Simulation summary

We ran HSE06 hybrid DFT on the Al_Zr-Ta_Zr associate in monoclinic ZrO2 (charge -1, spin 1/2, about C1 symmetry, nucleus: Zr with 7 O at 2.06 to 2.34 Å, 3.24 Å from the atom with the most spin) (remark: hardly checked against measurements for such a metal; the isotropic part is numerically unsure by about 3 MHz; the isotropic part lacks core polarization) and found that its isotropic ⁹¹Zr hyperfine coupling a is 15.3 MHz.